DFT results

GGA-PBEsol run on LaSiO in C2/m, no. 12 finished: average nearest-neighbor distance at the 4-coordinate La site = 2.384 angstrom